Calculated properties

C20H16 (P-1), at 3 GPa / LDA / CBM effective mass: 3.35 m_0
In3Cu2Ag4Au3 (P3m1, trigonal) / SevenNet-l3i5 (machine-learned potential) / atomic volume: 19 A^3/atom
TlRhVLi (F-43m, cubic), in the LiTaRhTl lattice / LDA (remark: doubtful: the gap is so narrow that the bands may be inverted) / CBM effective mass: 0.58 m_0
GaInSe2 (R-3m, rhombohedral) / r²SCAN / N(E) within ~0.4 eV of EF: 0.213 states/eV per atom / ΔE vs. P4/mmm order: -17.15 meV per atom
AlNi5Co (I4mm, tetragonal) / GGA-PBEsol / atomic volume: 11 A^3/atom
Ni2AuCuCo (P4mm, tetragonal), ε_biax = +1.6% in the (001) plane / HSE06 (remark: doubtful) / atomic volume: 13 A^3/atom
AlGaPd2Mg4 (P-6, hexagonal) / LDA (remark: doubtful: the k-mesh, or the interpolation on it, may be too coarse) / N(E) within ~0.4 eV of EF: 0.291 states/eV per atom
AlGa2InP4 (P-42m, tetragonal) / HSE06 / E_form: -0.5 eV/atom
Ga2Sr3O6 (R-3c, rhombohedral) / GGA-PBEsol / CBM effective mass: 0.42 m_0
GaIn5As2Sb4 (Pm, monoclinic) / GGA-PBEsol / atomic volume: 25 A^3/atom
Ga2SSeTe (Pm) / LDA / CBM effective mass: 0.25 m_0
Ni2PtAl5 (I4/mmm, tetragonal) / PET-OMat-S (machine-learned potential) / lowest zone-centre optic mode frequency (negative when imaginary): 65.69 cm^-1
AlNi3U2 (P63/mmc, hexagonal), uniaxial [11-20] strain of +2.4%, laterally clamped / GGA-PBEsol / average nearest-neighbor distance: 2.514 Å / shortest U–neighbor distance in the first coordination shell: 2.628 Å / longest U bond length in the first coordination shell: 3.269 Å
Sn4Fe3 (C2/m, monoclinic), at 1.5 GPa / GGA-PBEsol / magnetic moment per atom: 0.0 μB/atom
Al3Cu8CoTi4 (P4/mmm, tetragonal) / GGA-PBEsol (remark: without LO-TO splitting) / highest phonon wavenumber at q = 0 (without LO–TO splitting): 285 cm^-1
SbInO3 (Cm, monoclinic) / LDA / mh* (harmonic average over directions): 1.927 m_0